Relaxed structures from a DFT study of Si on C's site next to interstitial C in C (Fd-3m)

They can include metastable forms, forms that only their symmetry keeps from distorting, and reference structures, such as a clean host or a free molecule. Many lattices were held, and may come from another functional. Learned potentials proposed many of the starting structures, and made any amorphous part.

A supercell with the defect (216 C and 1 Si atoms, charge +1, net moment 1 μB), relaxed in HSE06:
217
Lattice="0 0 10.6793 0 -10.6793 0 10.6793 0 0" pbc="T T T"
C 5.824 -4.971 0.25
C 3.925 -3.06 0.241
C 4.131 -6.776 0.32
C 2.126 -4.766 0.32
C 0.442 -10.235 0.443
C 4.005 -10.238 0.442
C 7.57 -10.243 0.446
C 2.228 -8.458 0.443
C 5.812 -8.481 0.443
C 9.344 -8.456 0.444
C 0.442 -6.671 0.444
C 7.564 -6.676 0.438
C 9.341 -4.894 0.443
C 0.419 -3.087 0.442
C 7.555 -3.128 0.445
C 2.222 -1.332 0.435
C 5.771 -1.343 0.443
C 9.336 -1.33 0.446
C 4.766 -4.115 0.715
C 6.689 -9.358 1.333
C 10.227 -9.351 1.336
C 3.116 -9.348 1.334
C 1.316 -7.584 1.345
C 4.931 -7.598 1.321
C 8.453 -7.564 1.333
C 6.658 -5.775 1.325
C 10.231 -5.784 1.334
Si 3.182 -5.718 1.323
C 1.302 -3.968 1.319
C 8.451 -4.004 1.336
C 3.123 -2.236 1.318
C 10.222 -2.211 1.333
C 1.334 -0.445 1.332
C 4.896 -0.448 1.335
C 8.455 -0.445 1.337
C 6.673 -2.227 1.351
C 4.973 -3.935 1.99
C 2.224 -10.237 2.223
C 5.79 -10.237 2.226
C 9.343 -10.237 2.225
C 0.43 -8.469 2.223
C 4.007 -8.462 2.224
C 7.569 -8.457 2.225
C 5.785 -6.675 2.236
C 9.343 -6.675 2.224
C 0.439 -4.893 2.223
C 7.564 -4.884 2.232
C 2.229 -3.116 2.23
C 9.343 -3.11 2.226
C 0.444 -1.331 2.224
C 4.016 -1.336 2.229
C 7.571 -1.329 2.23
C 2.151 -6.75 2.316
C 5.885 -3.02 2.416
C 4.084 -4.836 2.584
C 1.332 -9.351 3.117
C 4.898 -9.347 3.115
C 8.458 -9.345 3.116
C 3.109 -7.594 3.149
C 6.682 -7.567 3.119
C 10.229 -7.568 3.117
C 1.307 -5.791 3.148
C 8.455 -5.787 3.117
C 10.233 -4.003 3.114
C 1.336 -2.22 3.116
C 8.463 -2.222 3.124
C 3.113 -0.446 3.115
C 6.678 -0.438 3.124
C 10.236 -0.443 3.116
C 6.744 -4.012 3.217
C 4.887 -2.16 3.214
C 4.947 -5.83 3.262
C 3.079 -3.958 3.252
C 0.444 -10.234 4.005
C 4.006 -10.234 4.008
C 7.57 -10.231 4.007
C 2.225 -8.475 4.023
C 5.787 -8.459 4.008
C 9.345 -8.457 4.006
C 0.426 -6.675 4.023
C 7.573 -6.678 4.013
C 9.347 -4.894 4.008
C 0.444 -3.113 4.006
C 2.223 -1.328 4.011
C 9.349 -1.33 4.007
C 4.006 -6.709 4.062
C 2.196 -4.896 4.057
C 5.834 -4.913 4.096
C 3.99 -3.069 4.092
C 7.605 -3.106 4.053
C 5.794 -1.298 4.051
C 3.112 -9.355 4.902
C 6.68 -9.344 4.895
C 10.235 -9.345 4.895
C 1.33 -7.57 4.901
C 4.899 -7.588 4.921
C 8.46 -7.569 4.897
C 3.108 -5.794 4.924
C 6.707 -5.797 4.941
C 10.225 -5.788 4.903
C 1.316 -4.001 4.917
C 4.904 -3.998 4.94
C 8.478 -4.004 4.918
C 3.104 -2.195 4.938
C 6.687 -2.214 4.921
C 10.236 -2.221 4.894
C 1.331 -0.44 4.895
C 4.896 -0.424 4.917
C 8.459 -0.442 4.896
C 2.223 -10.234 5.786
C 5.788 -10.226 5.79
C 9.347 -10.233 5.785
C 0.443 -8.457 5.787
C 4.006 -8.469 5.793
C 7.57 -8.458 5.783
C 2.217 -6.683 5.794
C 5.795 -6.689 5.801
C 9.346 -6.677 5.787
C 0.432 -4.894 5.791
C 4.003 -4.897 5.802
C 7.588 -4.898 5.805
C 2.212 -3.105 5.799
C 5.795 -3.106 5.805
C 9.354 -3.112 5.79
C 0.442 -1.33 5.782
C 4.002 -1.314 5.803
C 7.574 -1.326 5.794
C 4.898 -9.35 6.673
C 1.332 -9.345 6.674
C 8.458 -9.346 6.675
C 3.112 -7.576 6.672
C 6.685 -7.577 6.676
C 10.235 -7.568 6.674
C 1.324 -5.788 6.672
C 4.899 -5.794 6.675
C 8.468 -5.79 6.677
C 3.106 -4.001 6.674
C 6.687 -4.003 6.679
C 10.23 -4.002 6.672
C 1.323 -2.216 6.674
C 4.897 -2.213 6.678
C 8.462 -2.22 6.675
C 3.11 -0.432 6.675
C 6.68 -0.438 6.675
C 10.233 -0.442 6.674
C 4.004 -6.69 7.548
C 2.209 -4.896 7.548
C 5.794 -4.9 7.55
C 4 -3.105 7.549
C 2.216 -1.317 7.549
C 0.443 -10.231 7.563
C 4.004 -10.23 7.555
C 7.569 -10.235 7.566
C 2.223 -8.459 7.563
C 5.79 -8.473 7.552
C 9.348 -8.457 7.564
C 0.441 -6.677 7.563
C 7.582 -6.683 7.551
C 9.349 -4.895 7.556
C 0.426 -3.109 7.55
C 7.575 -3.111 7.559
C 5.789 -1.325 7.558
C 9.344 -1.331 7.565
C 3.115 -9.354 8.443
C 4.902 -7.595 8.419
C 3.104 -5.795 8.42
C 6.698 -5.799 8.418
C 10.224 -5.785 8.444
C 1.304 -3.997 8.417
C 4.895 -4.004 8.421
C 8.468 -4.004 8.438
C 3.1 -2.2 8.416
C 6.682 -2.217 8.436
C 4.895 -0.429 8.435
C 6.68 -9.351 8.453
C 10.235 -9.344 8.454
C 1.333 -7.567 8.451
C 8.461 -7.57 8.452
C 10.227 -2.22 8.453
C 1.329 -0.438 8.45
C 8.456 -0.444 8.455
C 2.221 -10.232 9.34
C 5.787 -10.239 9.341
C 9.345 -10.234 9.344
C 0.445 -8.454 9.344
C 4.007 -8.481 9.318
C 7.575 -8.464 9.34
C 2.225 -6.675 9.33
C 5.818 -6.72 9.263
C 9.345 -6.678 9.341
C 0.419 -4.892 9.318
C 3.99 -4.908 9.273
C 7.591 -4.899 9.306
C 2.178 -3.08 9.26
C 5.792 -3.105 9.3
C 9.339 -3.112 9.342
C 0.435 -1.324 9.339
C 4 -1.303 9.302
C 7.563 -1.336 9.343
C 4.941 -5.869 10.094
C 3.029 -3.954 10.091
C 4.9 -9.355 10.23
C 1.334 -9.344 10.233
C 8.458 -9.349 10.233
C 3.129 -7.594 10.199
C 6.686 -7.579 10.218
C 10.235 -7.565 10.233
C 1.306 -5.77 10.199
C 8.458 -5.785 10.227
C 6.709 -4.008 10.164
C 10.223 -3.999 10.23
C 1.319 -2.212 10.216
C 4.89 -2.183 10.158
C 8.447 -2.225 10.235
C 6.675 -0.452 10.235
C 3.114 -0.439 10.224
C 10.229 -0.441 10.232
